Calculated properties

Within RPBE//r²SCAN+rVV10, the removal of one surface atom as PdCl2(g) on clean Pd(110) surface after uptake of 9.3 Cl atoms/nm² (surface area of 0.86 nm² per cell) (remark: not checked against measurements; a rebuilt layer, which a real surface needn't reach; an upper bound; its electronic state is in doubt; r2SCAN+rVV10's magnetism here may be an artefact) is found to have an energy cost of removal at the easiest site found, with any ligands abstracted from the surface of 1.10 eV. a cyclopentadienyl (Cp) adlayer on Mo(321) (in-plane cell area 1.11 nm²) was studied in optB88-vdW//rev-vdW-DF2 (remark: not checked against measurements; a forced packing, past saturation), where its mean formation energy per adsorbate at 4.5 per nm², against CH4(g) and H2(g) equals 4.51 eV and its mean formation energy per adsorbate at 5.4 per nm², against CH4(g) and H2(g) equals 5.03 eV. The reaction Mo(C6H6)2 → C12H11Mo* + H* (by C-H scission) on Cu2O(100) with 5.6 bridging OH per 100 Å² (model for the native oxide on copper) (A = 1.43 nm² per cell) was studied in HSE06-D3(BJ)//r²SCAN+rVV10 (remark: not checked against measurements; a structure isn't fully relaxed), where its ΔEr for forming the adsorbed products from the non-interacting reactants, with the surface annealed equals -1.07 eV. Within r²SCAN+rVV10, bare Si0.5Ge0.5(100), with buckled dimers (p(2×2)) (remark: one random arrangement of the alloy; a thin slab's edges, which may be those of its other face) is found to have a VBM vs. vacuum of -5.24 eV and an absolute CBM position (vacuum level at 0) of -4.84 eV.